Ta4AuSiC2 [P-6m2] | DFT-LDA | cell volume per atom: 13.9 A^3/atom
Mg2Hg2RhNi [C2] | OFR2 | enthalpy of formation: -0.18 eV per atom
Hf2Ta2CN2 [Imm2] | hybrid DFT (HSE06) | calculated VBM–CBM gap: 0.00 eV
HfSeH2 [R3m], -1.5% biaxial strain in the (0001) plane | BLYP | calculated minimum direct band gap: 1.018 eV
NiBiSe [Pmn21] | hybrid DFT (HSE06) | calculated VBM–CBM gap: 0.00 eV
InAlB2N4 [Pm], under uniaxial strain of -0.75% in the [001] direction | PBEsol on HSE06 bands + spin-orbit coupling | electron mobility averaged over all directions at room temperature: 134.6 cm²/Vs | electron mobility along the stress direction at room temperature: 171.1 cm²/Vs | mean transverse electron mobility (⊥ to the loading axis, 300 K): 116.3 cm²/Vs
Sr6AlFeO2 [Fm-3m] | DFT (PBEsol) | K0: 41 GPa
HfRhCuSi2 [I-4m2] | MACE-MPA-0 (machine-learned potential) (remark: without LO-TO splitting) | highest phonon wavenumber at q = 0 (without LO–TO splitting): 475 cm⁻¹
InAu2AsTe4 [P1] | sX-LDA | calculated VBM–CBM gap: 0.63 eV
MoTe2 [Pnnm] | rev-vdW-DF2 | average DOS within approximately ±0.2 eV of the Fermi level: 0.371 states/eV per atom
AgHg2AlO4 [I-42m] | rVV10 | average DOS within approximately ±0.2 eV of the Fermi level: 0.288 states/eV per atom
TiSn3C4 [P3m1] | DFT (r2SCAN) | enthalpy of formation: 0.46 eV per atom